DFT results

4H-SiC, iron at an interstitial site ($\mathrm{Fe_{i}}$), 4H structure, charge-neutral defects at 1e20 cm⁻³, 2 unpaired spins each by PBEsol (partly with r²SCAN force constants) + T-matrix and Boltzmann transport (remark: the same calculation in r2SCAN missed its lab check; leaves out scattering by the defect's spin or reorientation; from a small supercell, whose images affect the defect strongly; rough, as its distortion may be an artifact of one k-point) => phonon thermal conductivity normal to the c-axis at 300 K 156 W/m-K, κ$_{ph}$(300 K) along c 141 W/m-K